compound; case; functional; remark; result
Si–C bond-breaking reaction of Si(OH)3-CH2SiH3 (a cluster modeling SiC or SiCO) with F⁻ in water; 1 further explicit water, etchant at 1 mol/L, associative path; r2SCAN-D4/SMD//B3LYP-D4; "this method missed its lab check; B3LYP-D4 and ωB97M-V disagree, so the saddle may be misplaced; with so few waters the separated reactants lie too high, so the etchant seems too reactive"; "Gibbs energy barrier at 25 °C (largest rise from the reactants or any minimum reached first) 103.1 kJ/mol; log10 of the Eyring rate per bond in s⁻¹ (25 °C, 1 mol/L of etchant) -5.3"
the aqueous cleavage of the Si-O bond of SiF2-O in the ring SiF2O(SiH2O)2 (a cluster model of strained SiO2) by acid hydrolysis with H3O⁺; 3 further explicit waters, etchant at 1 mol/L, an alternative to the lowest path found, associative path; LC-ωPBE-D3(BJ)/SMD//B3LYP-D4; "this method missed its lab check; probably too high, as the hydronium must stay beside the bond"; Gibbs energy barrier at 25 °C (largest rise from the reactants or any minimum reached first) 82.7 kJ/mol
the aqueous cleavage of the Zr-N bond of Zr(OH)3-NHZr(OH)3 (a cluster model of the oxidised surface of a nitride of Zr) by acid hydrolysis with H3O⁺; 3 further explicit waters, etchant at 1 mol/L, hydrolysis; ωB97M-V/SMD//B3LYP-D4; "this method missed its lab check; rough, as its top isn't a saddle; the metal has fewer neighbors than in many solids, so may react far more easily than its film; the metal may hold too few waters; ωB97M-V's barriers on metals are below measured ones; forms with a further bridge, which can be much lower, were left out"; "Gibbs energy barrier at 25 °C (largest rise from the reactants or any minimum reached first) 54.6 kJ/mol; log10 of the Eyring rate per bond in s⁻¹ (25 °C, 1 mol/L of etchant) 3.2"
Si–O bond cleavage in the tin silicate cluster model Si(OH)3–OSn(OH)3 by F⁻ in aqueous solution; 3 further explicit waters, etchant at 1 mol/L, associative path; LC-ωPBE-D3(BJ)/SMD//B3LYP-D4; "this method missed its lab check; the metal has fewer neighbors than in many solids, so may react far more easily than its film; the metal may hold too few waters; forms with a further bridge, which can be much lower, were left out"; "Gibbs energy barrier at 25 °C (largest rise from the reactants or any minimum reached first) 60.1 kJ/mol; log10 of the Eyring rate per bond in s⁻¹ (25 °C, 1 mol/L of etchant) 2.3"